HfO2 (Pca21), Al on Hf's site next to interstitial H, charge +1, spin 1/2, about C1 symmetry, nucleus: Hf with 7 O at 2.05 to 2.26 Å, 2.13 Å from the atom with the most spin by r2SCAN on HSE06 geometries (remark: a lower, rearranged state exists; the electron may be partly the host's own) -> ∫(ρ↑ − ρ↓) dV over the atom's Voronoi cell -0.007 electrons
3C-SiC (F-43m), Be on Si's site, 3C polytype, charge -1, spin 1/2, about C3v symmetry, nucleus: Si with 4 C at 1.88 to 1.89 Å, 3.47 Å from the atom with the most spin, mean of 3 alike by r2SCAN on HSE06 geometries -> ∫(ρ↑ − ρ↓) dV over the atom's Voronoi cell -0.001 electrons